amorphous InGaZnO4, O atom (of a hydroxyl; neighbours Zn at 2.06 Å (which has 4 O), Zn at 2.07 Å (4 O), In at 2.24 Å (6 O); H at 0.969 Å; 0.97 Å from the defect) at interstitial H (charge -1; as a hydroxyl; nearest metals Zn at 2.6 Å, Zn at 2.7 Å, In at 2.7 Å, In at 2.9 Å and Zn at 3.4 Å); HSE06 on r²SCAN geometries (remark: such values missed their lab check; a learned potential made the glass; it may ionize in a larger cell; metals trap two of the electrons, and in HSE06 such forms are almost never as stable as charge +1); quadrupole coupling C_Q of ¹⁷O -6.16 MHz; field-gradient asymmetry η 0.28